Simulation summary

cubic germanium in Fd$\bar{3}$m (fully relaxed (110)[1$\bar{1}$0] shear deformation) was studied in DFT-r2SCAN, where its length of the most stretched Ge–Ge bond at 0% shear strain equals 2.460 angstrom, its length of the most stretched Ge–Ge bond at 1.4% shear strain equals 2.460 angstrom, its length of the most stretched Ge–Ge bond at 3.5% shear strain equals 2.461 angstrom, its length of the most stretched Ge–Ge bond at 7% shear strain equals 2.463 angstrom, its length of the most stretched Ge–Ge bond at 10.5% shear strain equals 2.467 angstrom and its length of the most stretched Ge–Ge bond at 14% shear strain equals 2.472 angstrom.